Calculations on the dissociation step AlH3(N(CH3)3)(ad) → AlH3(ad) + N(CH3)3(ad) on the Ir(111) slab with harmonic transition-state theory on optB88-vdW//rev-vdW-DF2 (remark: the same calculation in rev-vdW-DF2 missed its lab check on barriers; a bond is so stretched that an adsorbate may be little more than its pieces; it probably has a faster way to split; only an estimate, as no saddle converged) yield a log10 of the backward rate constant in s⁻¹ (300 °C, per site at unit coverages) of 1.2.